Computed values

Calculations on GeMn₈SbTe₄ (Cmmm, No. 65) with r2SCAN meta-GGA yield a formation enthalpy of -0.36 eV per atom.

Calculations on Cd₂KLaTe₄ (P3̄m1, No. 164) with r2SCAN+rVV10 yield a mean atomic volume of 36.7 Å³ per atom.

With r2SCAN meta-GGA, we obtain for Cd₂CuGaSe₄ (I4̄2m, No. 121) a volumetric mass density of 5.56 g cm⁻³, a decomposition energy (negative if stable) of 22 meV/atom and a cohesive energy per atom of 3.02 eV per atom.

Calculations on ordered K₀.₅Na₀.₅GaBiSb₃ (Pmn2₁, No. 31) with r2SCAN+rVV10 yield a magnetic moment per atom of 0.00 μ_B/atom.

Calculations on the (120) surface of Sb2O3 (Pccn) with r2SCAN+rVV10 yield a surface energy σ of 0.36 J m⁻².

With r2SCAN+rVV10, we obtain for GaO₂Tl (I4̄2d, No. 122) a theoretical band gap of 2.83 eV.

Calculations on La4Ni2HfTiO12 (P-1) with HSE06, on the structure from r2SCAN+U yield an electronic contribution to the dielectric constant of 4.72.

Calculations on Li8ZrW6N12 (P-31m) with r2SCAN meta-GGA yield a magnetic moment per atom of 0.00 μ_B/atom.